First-principles data

Task: estimate the PBEsol ΔSCF on r²SCAN+rVV10 geometries result for a C atom (in C2H5; bonded to 2 H and C, and to Ga of the surface) of reacted GaEt3 (split into C4H10Ga (on O) and C2H5 (on Ga)) on beta-Ga2O3 (010) (clean surface) (at a coverage of 0.73/nm²) (remark: its lab check passed, but had no case like this; the surface is metastable, as it has a lower form; other products may be lower).
Answer: E_B(C 1s) (adsorbate-free surface E_vac = 0, calibrated to one experimental line) 289.50 eV

Q: What does r²SCAN+rVV10 give for a cluster of 6 Sb atoms on the 2×1-reconstructed Si(100) surface with one H adsorbed on each dimer atom (remark: this method missed its lab check; reactions weren't searched for, so a lower one may exist)?
A: The energy of the configuration with broken surface bonds relative to the lowest-energy intact one is -0.20 eV.

Task: estimate the rev-vdW-DF2//r²SCAN+rVV10 result for the reaction In-O-H* + GaMe3 → In-O-GaMe2* + CH4 (next cycle's ligand exchange; following O-H* + InMe3 → O-InMe2* + CH4 and then O-InMe2* + H2O → O-InMe(OH)* + CH4 and then O-InMe(OH)* + H2O → O-In(OH)2* + CH4; the grafted In is bonded to one O and one OH of the surface) on α-cristobalite SiO2(101) with a single-silanol surface concentration of 4.9 × 10¹⁴ cm⁻² (1.63 nm² surface cell) (remark: not checked against measurements; the starting surface has a lower form).
Answer: E(pre-reaction complex) − E(surface) − E(gas-phase reactant) -0.83 eV, reaction energy from separated reactants to separated products -1.17 eV, energy of reaction ΔE_r at the most favourable site studied (reactants and products both separated) -1.41 eV, ΔE (separated reactants → adsorbed products, before desorption) -1.32 eV and volatile by-product desorption energy 0.14 eV

Q: What does one-shot HSE06 on r²SCAN+rVV10 orbitals and geometries give for a substrate-free TiO2 film (tetragonal rutile, P42/mnm) with (110) orientation and 6 layers of cations (2×1 cell, bare, doped with 1 N for O and 1 F for O per 38 Å² cell, dopants in the middle layers) (remark: not checked against measurements; one-shot gaps come out too wide in this compound; the k-mesh can miss a band edge)?
A: The electron affinity E_ea of the termination with the higher vacuum energy is 4.49 eV, the lower-vacuum-level-side electron affinity is 4.35 eV and the calculated energy gap (counting any surface states) is 3.7 eV.

Task: estimate the PW6B95-D3(BJ)//ωB97X-D3(BJ) result for the protolytic elimination of CH4 from Sn(CH3)(NH2)3 + NH3 to form Sn(NH2)4 in the gas phase.
Answer: reaction enthalpy ΔH_r (298 K) -24.4 kJ/mol

Q: What does r²SCAN+rVV10 give for the etch step HF(g) → F (on 1 Ga) + H (on 1 Sb) (HF splitting its H-F bond, starting over Ga and Sb) on clean GaSb(110) (1.58 nm² supercell) (remark: charges from the smooth valence density)?
A: The transition-state Bader charge summed over all atoms of the incoming gas is -0.54 e and the q_Bader summed over the atoms from the gas (adsorbed product state) is -0.97 e.

Q: What does rev-vdW-DF2 give for solid Ti(iPr-amd)(C5Me5)(Et) (8 formula units per primitive cell of the P21/c molecular crystal)?
A: The average Ti–N bond length is 2.070 Å, the average Ti–C bond length is 2.344 Å, the shortest intermolecular d(C···H) is 2.65 Å, the nearest C–C distance between neighbouring molecules is 3.27 Å and the nearest H–H distance between neighbouring molecules is 2.19 Å.

Q: What does r²SCAN-D4/SMD//B3LYP-D4 give for the aqueous cleavage of the Si-Si bond of SiH3-SiH3 (a cluster model of silicon) by F⁻ (2 further explicit waters, etchant at 1 mol/L, associative path) (remark: this method missed its lab check)?
A: The relative Gibbs energy of the pre-reactive complex (25 °C, separated reactants as zero) is 27.7 kJ/mol, the Gibbs free energy of the first transition state (Si-F bond formation) relative to the separated reactants at 25 °C is 42.8 kJ/mol, the Gibbs energy change from the separated reactants to the first intermediate (adduct) at 25 °C is 37.9 kJ/mol, the G(INT2) − G(separated reactants) at 25 °C (bond broken, new group on the center) is 78.4 kJ/mol, the free energy of the third intermediate, with the bond cleaved and a new group attached to the centre, with respect to the isolated reactants at 25 °C is 72.6 kJ/mol and the TS4 Gibbs energy ΔG referenced to the separate reactants at 25 °C (transfer of hydrogen) is 63.4 kJ/mol.

Q: What does optB88-vdW//rev-vdW-DF2 give for the elementary step HI_ad → H_ad + I_ad on the Mo(110) surface in the presence of 4.5 coadsorbed N(CH3)2 per nm² (1.12 nm² surface supercell) (remark: the same calculation in rev-vdW-DF2 missed its lab check on clean surfaces' barriers; the layer rearranges into a higher form than its reference, and a lower one may exist; any barrier to entering the layer is left out; the saddle is mainly another motion than the bond's breaking)?
A: The saddle-point energy with respect to the gaseous reactant is -0.22 eV.

Q: What does r²SCAN+rVV10 give for the removal of one surface atom as NbBr5(g) on Br/Nb(110) with 9.8 Br atoms nm⁻² adsorbed on the originally clean surface (surface unit cell of 0.92 nm²) (remark: not checked against measurements; an upper bound)?
A: The lowest-energy removal cost among the sites examined, any ligands taken off the surface is 6.98 eV.

Q: What does r²SCAN-D4/SMD//B3LYP-D4 give for the Ga-N hydrolysis step in acidic wet etching of GaN (modeled by the Ga(OH)F(H2O)-NHGa(OH)2(H2O) cluster) with aqueous H3O⁺ (with 3 extra water molecules treated explicitly, 1 mol L⁻¹ etchant, via hydrolysis) (remark: this method missed its lab check; includes the metal's uptake of water; the metal may hold too few waters; forms with a further bridge, which can be much lower, were left out)?
A: The relative Gibbs energy of the pre-reactive complex (25 °C, separated reactants as zero) is -30.1 kJ/mol, the free-energy level of the transition state relative to the separated reactants, Ga-N bond scission with H transfer, 25 °C is 43.2 kJ/mol and the ΔG of the product complex vs. separated reactants (25 °C) is -41.7 kJ/mol.

Q: What does RPBE ΔSCF on r²SCAN+rVV10 geometries give for an N atom (bonded to 2 C and Hf, and to Al of the surface) of intact adsorbed HfCp(NMe2)3 on adsorbate-free Al (111) facet (at a coverage of 0.91/nm²) (remark: not checked against measurements; the hole is probably overscreened in this small cell)?
A: The core-level N 1s binding-energy shift (relative to N bonded to 2 C and Hf in gaseous HfCp(NMe2)3, a mean over 3 such atoms, after adding the adsorbate-free surface's work function) is 0.49 eV.

Task: estimate the r²SCAN+rVV10 + harmonic transition-state theory on rescaled r²SCAN geometries and vibrations result for N migration by the interstitial mechanism in WSi2 (I4/mmm) (in the slowest direction, along [001]) (remark: not checked against measurements).
Answer: log10 of the diffusion coefficient in m²/s at 100 °C -25.6, log10 of the diffusion coefficient in m²/s at 400 °C -16.3, log10 of the diffusion coefficient in m²/s at 800 °C -12.0, effective activation energy of diffusivity, −k_B d(ln D)/d(1/T), at 400 °C 1.55 eV and log₁₀[D₀/(m² s⁻¹)] at 400 °C -4.7

Q: What does DD-r²SCAN give for interstitial hydrogen adjacent to a cadmium-site vacancy (H_i–V_Cd) in CdTe (cadmium(II) telluride) (charge-state-specific ground-state geometry) (remark: not checked against measurements)?
A: The relaxation volume ΔV_rel of the -1 charge state, Fermi energy at the valence band edge is -17.5 Å3, the relaxation volume ΔV_rel of the -1 charge state, Fermi energy at the conduction band edge is -30.8 Å3, the strain derivative of the defect formation energy, dE_f/dε, for biaxial tension in the (001) plane, q = -1, E_F at the VBM is 30 meV/%, the lowest slope of formation energy vs. tensile strain among defect orientations, uniaxial stress along [110], charge -1, Fermi level at the valence band maximum is 11 meV/% and the max. dE_f/dε over orientations (uniaxial stress ∥ [110], tensile ε > 0, q = -1, E_F = E_VBM) is 19 meV/%.

Task: estimate the HSE06 on r²SCAN geometries result for interstitial fluorine at the 90° Shockley partial with an arsenic core in cubic GaAs (gallium monoarsenide) (No. 216) (Burgers vector 1/6⟨112⟩, line along ⟨110⟩, glide plane (111), core structure: glide set, with the double-period reconstruction, one defect per 16.0 Å of line) (remark: the same calculation in r2SCAN missed its lab check in Si; includes the potential of a charged line, which depends on the cell).
Answer: dislocation binding energy of the defect with charge -1, positive if attractive 1.00 eV

Task: estimate the harmonic transition-state theory on r²SCAN+rVV10//rev-vdW-DF2 result for N2H4* → NH2NH* + H* on Rh(100) (remark: the same calculation in rev-vdW-DF2 missed its lab check on barriers).
Answer: log10 k_fwd (s⁻¹) at 200 °C 6.6, log10 k_fwd (s⁻¹) at 300 °C 7.7, log10 k_fwd (s⁻¹) at 400 °C 8.5, log10 of the reverse reaction rate per site in s⁻¹ at unit coverages and 300 °C 2.3 and log10 of the probability of reaction per surface impingement from the gas at 300 °C 0.0